Calculated properties

When an O atom (bonded to 2 In, 1 Ga and 1 Zn; 2.96 Å from the defect) at an O vacancy (charge +2; the missing O was bonded to 3 In and 1 Ga; nearest metals Ga at 2.2 Å, In at 2.2 Å, In at 2.3 Å, In at 2.6 Å and Ga at 3.4 Å) in amorphous form of InGaZnO₄ is calculated with r2SCAN meta-GGA (remark: such values missed their lab check; a learned potential made the glass), the ¹⁷O quadrupolar coupling constant C_Q is 1.19 MHz and the EFG asymmetry parameter η is 0.12.
When an O atom (bonded to 3 Ga; 3.35 Å from the defect) at an O vacancy holding two H (charge +2; as one H on metal and a hydroxyl; the missing O was bonded to 3 Ga; nearest metals Ga at 1.8 Å, Ga at 1.9 Å, Ga at 2.4 Å, Ga at 3.1 Å and Ga at 3.5 Å) in amorphous form of Ga₂O₃ is calculated with LAK on r2SCAN geometries (remark: such values missed their lab check; a learned potential made the glass), the ¹⁷O quadrupolar coupling constant C_Q is 5.76 MHz.
We ran r2SCAN meta-GGA on an O atom (bonded to 2 Ga and 1 Zn; 3.97 Å from the defect) at an O vacancy holding one H (charge -1; as H on metal; the missing O was bonded to 3 Ga and 1 Zn; nearest metals Ga at 2.0 Å, Ga at 2.2 Å, Ga at 2.4 Å, Zn at 2.4 Å and Ga at 3.0 Å) in amorphous 1:3:2 indium-gallium-zinc oxide (remark: such values missed their lab check; a learned potential made the glass; it may ionize in a larger cell; metals trap two of the electrons, and in HSE06 such forms are almost never as stable as charge +1; includes a lasting rearrangement of the glass) and found that its ¹⁷O quadrupolar coupling constant C_Q is 5.11 MHz and its EFG asymmetry parameter η is 0.83.
When an O atom (bonded to 2 Ga and 1 Zn; 3.82 Å from the defect) at an O vacancy holding one H (charge -1; as H on metal; the missing O was bonded to 1 In and 3 Zn; nearest metals Ga at 1.5 Å, In at 1.8 Å, Zn at 2.5 Å, Zn at 2.6 Å and Zn at 3.3 Å) in amorphous 1:1:4 indium-gallium-zinc oxide is calculated with HSE06 on r2SCAN geometries (remark: such values missed their lab check; a learned potential made the glass; metals trap two of the electrons, and in HSE06 such forms are almost never as stable as charge +1), the ¹⁷O quadrupolar coupling constant C_Q is 5.65 MHz.
When an O atom (bonded to 2 In and 3 Zn; to 2 In and 2 Zn without the defect; 3.31 Å from the defect) at interstitial H (charge +1; as a hydroxyl; nearest metals Zn at 2.2 Å, Zn at 2.4 Å, Zn at 2.5 Å, Ga at 2.5 Å and In at 2.7 Å) in amorphous 1:1:2 indium-gallium-zinc oxide is calculated with HSE06 on r2SCAN geometries (remark: such values missed their lab check; a learned potential made the glass), the ¹⁷O quadrupolar coupling constant C_Q is 1.87 MHz.
We ran HSE06 on r2SCAN geometries on an O atom (of a hydroxyl; neighbours Zn at 1.97 Å (which has 4 O), Zn at 1.98 Å (4 O), Zn at 2.26 Å (4 O); H at 0.973 Å; 0.97 Å from the defect) at interstitial H (charge -1; as a hydroxyl; nearest metals Zn at 2.5 Å, Ga at 2.6 Å, Zn at 2.6 Å, Zn at 2.6 Å and Zn at 2.6 Å) in amorphous Ga-Zn oxide (Ga:Zn = 1:1) (remark: such values missed their lab check; a learned potential made the glass; it may ionize in a larger cell; metals trap two of the electrons, and in HSE06 such forms are almost never as stable as charge +1; includes a lasting rearrangement of the glass) and found that its ¹⁷O quadrupolar coupling constant C_Q is -5.79 MHz and its EFG asymmetry parameter η is 0.68.
We ran HSE06 on r2SCAN geometries on an O atom (bonded to 2 Ga and 1 Zn at 1.84 to 2.06 Å) in amorphous 1:2:1 indium-gallium-zinc oxide (pristine, quenched model 2) (remark: such values missed their lab check; a learned potential made the glass) and found that its ¹⁷O quadrupolar coupling constant C_Q is 4.50 MHz.
We ran LAK on r2SCAN geometries on an O atom (bonded to 1 In, 1 Ga and 2 Zn; 2.72 Å from the defect) at an O vacancy holding one H (charge +1; as H on metal; the missing O was bonded to 2 In, 1 Ga and 1 Zn; nearest metals Zn at 2.0 Å, In at 2.1 Å, Ga at 2.3 Å, In at 2.5 Å and Zn at 3.2 Å) in amorphous In-Ga-Zn oxide (In:Ga:Zn = 3:1:2) (remark: such values missed their lab check; a learned potential made the glass) and found that its ¹⁷O quadrupolar coupling constant C_Q is 2.98 MHz.